Crystal	Space group	Functional	Density of electronic states g(E) within roughly 0.4 eV on either side of the Fermi level [states/eV per atom]	ΔH_mix relative to Sc₅Sb₄Se (I4/m) and Sc₅As₄Se (I4/m) [meV per atom]
Sc₁₀Sb₃As₅Se₂	#6	r2SCAN	0.280	27.28